Simulation summary

| Formula | System | Method | Remark | Result |
|---|---|---|---|---|
| In-doped type-B NiSi₂/Si(111) interface (In on Si site) | 1.95×10¹⁴ per cm² | HSE | an idealized interface; the same calculation in r2SCAN failed its lab check | solute segregation energy ΔE_seg referenced to a bulk-like site in Si -1.02 eV; interface segregation energy with respect to a bulk-like site in NiSi₂ 0.00 eV; relative solute energy in bulk NiSi₂ (solute in bulk Si taken as zero) -1.02 eV; change in n-type Schottky barrier height (doped − undoped) 0.07 eV |
| Ta₄AlC₃(0001)/CdP₂(100) interface | - | r²SCAN+rVV10 | this method failed a lab check: work of separation | ideal work of separation 2.29 J/m^2 |
| Ga₂AsP(001) covered by PtCoO₂ | - | r²SCAN | - | specific interfacial energy -1.71 J/m^2 |
| YCuS₂(001)/Te(101̄0) interface | - | r²SCAN+rVV10 | - | ideal work of separation 0.27 J/m^2; shortest distance across the interface 2.57 Å; interface dipole barrier 0.38 eV |